First-principles data

formula & symmetry & case & theory & Debye temperature derived from elastic moduli [K] \\
\hline
monoclinic BiRh₂SbS₂ & P2₁ & superlattice, 2/2 stacking & MACE-MPA-0 (machine-learned potential) & 317.2 \\
Sc2NiRuGa2 & Pmma & 1 + 1 superlattice & DFT (PBEsol) & 395.8 \\
SrY2Se2S2 & P2/m & 1 + 1 superlattice & PET-MAD-S 1.6+D3(BJ) (machine-learned potential) & 298.1 \\
orthorhombic W₆MoNb & Pmmn & superlattice, 2/2 stacking & DFT (PBEsol) & 385.7 \\
U2SbAsSe2 & P-4m2 & 1 + 1 superlattice & SevenNet-0 (machine-learned potential) & 205.5 \\
orthorhombic Ti₂SiGe & Pmc2₁ & superlattice, 1/1 stacking & MACE-MPA-0 (machine-learned potential) & 512.1 \\
monoclinic Pd₈Co₂PtFe & Pm & - & MACE-MPA-0 (machine-learned potential) & 319.8 \\
CdPbAsP & I212121 & 1 + 1 superlattice & PET-MAD-S 1.6 (machine-learned potential) & 201.1 \\
Ni2ZnHgGa2 & Pmmm & 1 + 1 superlattice & PET-OMat-S (machine-learned potential) & 251.2 \\
trigonal GaInP₂ & P3m1 & superlattice, 1/1 stacking & DFT (PBEsol) & 346.2 \\
monoclinic CdZnCa₂P₂ & Cm & superlattice, 1/1 stacking & PET-OMat-S (machine-learned potential) & 313.5 \\
trigonal GaInAs₂ & P3m1 & superlattice, 2/2 stacking & r2SCAN meta-GGA & 284.7 \\
monoclinic SnHg₂GeAs₂P₂ & C2 & superlattice, 1/1 stacking & MACE-MPA-0 (machine-learned potential) & 161.2 \\
tetragonal GaAlAg₂S₄ & I-4 & superlattice, 1/1 stacking & PET-OMAD-S+D3(BJ) (machine-learned potential) & 218.8 \\
monoclinic PdIr₂CoSi₂Ge₂ & Pm & superlattice, 1/1 stacking & SevenNet-l3i5 (machine-learned potential) & 251.1 \\
orthorhombic PbSnRh & Cmce & superlattice, 1/1 stacking & MACE-MPA-0 (machine-learned potential) & 208.2 \\
Ti6AlSn & P-3m1 & 2 + 2 superlattice & DFT (PBEsol) & 315.8 \\
monoclinic Y₄PTeSe₂ & P2/m & - & MACE-MPA-0 (machine-learned potential) & 300.1 \\
tetragonal W₄TiHfN₂ & P4mm & superlattice, 1/1 stacking & MACE-MPA-0 (machine-learned potential) & 389.7 \\
tetragonal CuAlPt₂W₂ & P4mm & superlattice, 1/1 stacking & MACE-MPA-0 (machine-learned potential) & 263.4 \\
SrCaMgH6 & P3m1 & 1 + 1 superlattice & PET-OMat-S (machine-learned potential) & 523.1 \\
tetragonal PtTi₂ & I4/mmm & - & DFT (PBEsol) & 369.8 \\
hexagonal HgAgHf₄N₂ & P-6m2 & superlattice, 1/1 stacking & PET-OMAD-S (machine-learned potential) & 287.5 \\
rhombohedral GaAlN₂ & R3m & superlattice, 1/1 stacking & DFT-LDA & 741.1 \\
orthorhombic AuLiS & Cmcm & - & PET-OMAD-S (machine-learned potential) & 155.3 \\
orthorhombic WVLa₂N₄ & Pmmm & superlattice, 3/3 stacking & DFT (PBEsol) & 532.1 \\
orthorhombic CuLiSrO₂ & Imma & superlattice, 1/1 stacking & MACE-MPA-0 (machine-learned potential) & 370.5 \\
orthorhombic AlNi₂ZrY & Imm2 & - & PET-OMat-S (machine-learned potential) & 273.9 \\
tetragonal PtPdSi & P4/nmm & superlattice, 1/1 stacking & DFT (PBEsol) & 317.7 \\
rhombohedral InAgSeS & R3m & superlattice, 1/1 stacking & WC & 237.3 \\
IrIn2Sn2 & Aea2 & 1 + 1 superlattice & PET-MAD-S 1.6 (machine-learned potential) & 237.8 \\
orthorhombic PtIrCaSiGe & Pmm2 & superlattice, 1/1 stacking & SevenNet-0 (machine-learned potential) & 195.0 \\